First-principles data

Crystal; Space group; System; Method; Remark; Result; experimental value
tetragonal K2Ba2AsP; No. 115; -; r²SCAN; -; "average electronic part of the relative permittivity 5.495; mean long-wavelength refractive index 2.344"; -
tetragonal BeZn3S4; No. 121; -; r²SCAN+D3(BJ); -; "average electronic part of the relative permittivity 5.327; mean long-wavelength refractive index 2.308; double refraction (n_e − n_o) -0.007"; -
zinc-blende AlP; No. 216; strained +4.5% in shear between [110] and [001]; DFT-LDA; -; "average electronic part of the relative permittivity 8.454; mean long-wavelength refractive index 2.908"; "unstrained AlP (F-43m): electronic permittivity = 7.5 (300 K); unstrained AlP (zincblende, F-43m): refractive index = 3 (300 K)"
BaCd2O3; Immm; -; DFT-LDA; doubtful; "average electronic part of the relative permittivity 5.884; mean long-wavelength refractive index 2.426"; -
monoclinic NaLiHg2I6; No. 8; -; GGA-PBEsol; -; "average electronic part of the relative permittivity 5.187; mean long-wavelength refractive index 2.277"; -
CaZn3Se3Te; R3m; -; r²SCAN+D3(BJ)-ATM; doubtful; "average electronic part of the relative permittivity 6.026; mean long-wavelength refractive index 2.455"; -
cubic BaSrAuP; No. 216; -; EV93; doubtful; "average electronic part of the relative permittivity 15.80; mean long-wavelength refractive index 3.975"; -
Tl2O6BrCl; R3m; -; GGA-PBEsol; -; "average electronic part of the relative permittivity 3.661; mean long-wavelength refractive index 1.913; double refraction (n_e − n_o) -0.185"; -
trigonal CsRhSe2; No. 164; -; GGA-PBEsol; doubtful; "average electronic part of the relative permittivity 12.43; mean phonon thermal conductivity κ_ph at a temperature of 300 K 4.399 W m-1 K-1; κ_lat ⊥ c at 300 K 5.556 W m-1 K-1; lattice contribution to the c-axis thermal conductivity at 300 K 2.087 W m-1 K-1; isotropic average of the lattice thermal conductivity tensor at 300 K in the absence of isotopic disorder 4.466 W m-1 K-1; mean long-wavelength refractive index 3.525"; -
cubic VCoSi; No. 216; -; GGA-PBEsol; doubtful; "average electronic part of the relative permittivity 27.98; mean phonon thermal conductivity κ_ph at a temperature of 300 K 58.62 W m-1 K-1; isotropic average of the lattice thermal conductivity tensor at 300 K in the absence of isotopic disorder 59.39 W m-1 K-1; mean long-wavelength refractive index 5.289"; -
Ga2AlBP4; R3m; -2.25% biaxial strain in the (11-20) plane; r²SCAN; doubtful; "average electronic part of the relative permittivity 9.068; mean long-wavelength refractive index 3.011"; -
monoclinic LiAgAl2Te3Se; No. 8; -; GGA-PBEsol; doubtful; "average electronic part of the relative permittivity 7.254; mean long-wavelength refractive index 2.693"; -
pyrochlore Sc2Si2O7; No. 227; biaxial ε_∥ = -3%, (111) plane; GGA-PBEsol; -; "average electronic part of the relative permittivity 4.423; mean long-wavelength refractive index 2.103; double refraction (n_e − n_o) 0.010"; unstrained Sc2Si2O7 (C2/m): refractive index = 1.754 (at 589 nm, least principal value)
tetragonal BeMgZn2S4; No. 111; -; r²SCAN+D4; -; "average electronic part of the relative permittivity 4.886; mean long-wavelength refractive index 2.211; double refraction (n_e − n_o) 0.000"; -
coesite (SiO2); -; -; r²SCAN; -; "average electronic part of the relative permittivity 2.538; mean long-wavelength refractive index 1.593"; "refractive index = 1.595 (coesite, at 589 nm, mean index, natural mineral); SiO2 (amorphous): electronic permittivity = 2.15 (high-frequency dielectric constant)"
tetragonal LiNa3I4; No. 121; -; GGA-PBEsol; -; "average electronic part of the relative permittivity 2.803; mean long-wavelength refractive index 1.674; double refraction (n_e − n_o) -0.002"; -
orthorhombic MgAg2SiS4; No. 31; -; r²SCAN; -; "average electronic part of the relative permittivity 5.209; mean long-wavelength refractive index 2.282"; -
trigonal CsSrAlI6; No. 149; -; r²SCAN; -; "average electronic part of the relative permittivity 3.038; mean long-wavelength refractive index 1.743; double refraction (n_e − n_o) -0.110"; -
tetragonal Ba2PtSe; No. 123; -; GGA-PBEsol; doubtful; "average electronic part of the relative permittivity 8.345; mean phonon thermal conductivity κ_ph at a temperature of 300 K 3.382 W m-1 K-1; κ_lat ⊥ c at 300 K 3.550 W m-1 K-1; lattice contribution to the c-axis thermal conductivity at 300 K 3.045 W m-1 K-1; isotropic average of the lattice thermal conductivity tensor at 300 K in the absence of isotopic disorder 3.420 W m-1 K-1; mean long-wavelength refractive index 2.889"; -
stannite Zn2CuInS4; -; -; GGA-PBEsol; doubtful; "average electronic part of the relative permittivity 7.757; mean long-wavelength refractive index 2.785"; -
Ba2PoTe; P4/mmm; -; r²SCAN+D4; -; "average electronic part of the relative permittivity 5.685; mean long-wavelength refractive index 2.384"; -
trigonal CaPbWO6; No. 149; -; AM05; -; "average electronic part of the relative permittivity 5.410; mean long-wavelength refractive index 2.326; double refraction (n_e − n_o) -0.633"; -
monoclinic Cs3RbO4; No. 5; -; r²SCAN; -; "average electronic part of the relative permittivity 2.939; mean long-wavelength refractive index 1.714"; -
fergusonite LuNbO4; -; uniaxially strained by +2.4% along [100], zero transverse strain; r²SCAN+D3(BJ)-ATM; -; "average electronic part of the relative permittivity 4.559; mean long-wavelength refractive index 2.135"; -